{"compound": "Ti2Tl2O7", "space_group": "P21, monoclinic", "method": "r2SCAN", "net magnetic moment μ [Bohr magnetons per atom]": 0.00}